crystal & symmetry & theory & result \\
\hline
MnPd$_{3}$Pt$_{4}$ & C2/m & r2SCAN meta-GGA & elastic constant (C11) 319 GPa; elastic constant (C12) 155 GPa; elastic constant (C13) 152 GPa; elastic constant (C22) 328 GPa; elastic constant (C23) 172 GPa; elastic constant (C33) 349 GPa \\
BaCr$_{10}$S$_{16}$ & P-1 & r2SCAN meta-GGA & elastic constant (C45) 0.1 GPa; elastic constant (C46) 0.1 GPa; elastic constant (C56) -9.8 GPa \\